Simulation summary

| crystal | symmetry | theory | calculated widest gap near the Fermi level [eV] | calculated gap between filled and empty levels [eV] |
|---|---|---|---|---|
| Cd2HgS3 | P3m1 | HSE06@PBE | 1.260 | 1.260 |